LAK on r2SCAN geometries predicts that a Ga atom (bonded to 4 O at 1.83 to 1.88 Å) in a-InGaZnO4 (low density, 5.24 g/cc) (defect-free quenched configuration #8) (remark: such values missed their lab check; a learned potential made the glass) has a nuclear quadrupole coupling constant C_Q of ⁷¹Ga of 12.6 MHz.